Calculations on In2Ga2Se5Te in Cm with r2SCAN+D4 yield a hole effective mass mh* harmonically averaged over directions of 0.524 m0.
Calculations on a sheet of Na2ZrCl6 in R-3 (3 layers) with r2SCAN+D3(BJ) yield a hole effective mass mh* harmonically averaged over directions of 6.880 m0.
Calculations on BaLuAuTe3 in Cmcm with GGA-PBEsol yield a hole effective mass mh* harmonically averaged over directions of 0.244 m0, a shear modulus (VRH average) of 18.75 GPa, a VRH-averaged elastic modulus E of 49.04 GPa, a highest Γ-point phonon frequency of the simulation cell of 138.2 cm^-1, a Hill-averaged Poisson ratio of 0.308 and a polycrystalline longitudinal elastic wave velocity vl of 2.865 km/s.
With mBJ, we obtain for Ag2CdSnTe2SSe in P1 a hole effective mass mh* harmonically averaged over directions of 0.349 m0 and a median ħω of optical transitions of 4.528 eV.
Calculations on Ba2AuS2Br in R-3m with DFT-LDA (remark: doubtful) yield a hole effective mass mh* harmonically averaged over directions of 2.640 m0.
With DFT-LDA, we obtain for a sheet of ZrBrCl in R3m (1 layer) a hole effective mass mh* harmonically averaged over directions of 0.437 m0.
With r2SCAN meta-GGA, we obtain for MgCdSe2 in P-4m2 a hole effective mass mh* harmonically averaged over directions of 0.420 m0 and a mixing enthalpy with respect to F-43m CdSe and F-43m MgSe of 1.733 meV per atom.
With GGA-PBEsol, we obtain for Ba2N6BrCl in Pm a hole effective mass mh* harmonically averaged over directions of 4.947 m0, a median ħω of optical transitions of 7.483 eV and a mixing enthalpy with respect to P21/m BaN3Cl and P21/m BaN3Br of 4.060 meV per atom.
With HSE06+D3(BJ), we obtain for a two-dimensional crystal of InGeTe3 in P-31m (4-layer slab) (remark: doubtful) a hole effective mass mh* harmonically averaged over directions of 0.255 m0.
Calculations on Ra2MgF6 in I4/mmm with HSE12 (remark: doubtful) yield a hole effective mass mh* harmonically averaged over directions of 3.046 m0.
With r2SCAN+D4, we obtain for SrHOI in P6_3mc a hole effective mass mh* harmonically averaged over directions of 0.879 m0.
With OFR2, we obtain for La2Al2SiGeO10 in C2 (remark: doubtful) a hole effective mass mh* harmonically averaged over directions of 3.052 m0.
With r2SCAN+D3(BJ), we obtain for Sn2PtSe4S2 in C2/m a hole effective mass mh* harmonically averaged over directions of 0.617 m0 and a mixing enthalpy with respect to C2/m Sn2PtS6 and C2/m Sn2PtSe6 of 25.73 meV per atom.
Calculations on InAlSe2 in C2/c with BLYP yield a hole effective mass mh* harmonically averaged over directions of 0.495 m0.
Calculations on Sr3CaAl4O10 in P1 with N12 (remark: doubtful) yield a hole effective mass mh* harmonically averaged over directions of 1.415 m0.
With HSE06 hybrid DFT, we obtain for Ca4TeSF4 in Cmmm a hole effective mass mh* harmonically averaged over directions of 0.636 m0 and a mixing enthalpy with respect to I4/mmm Ca2TeF2 and I4/mmm Ca2SF2 of 22.61 meV per atom.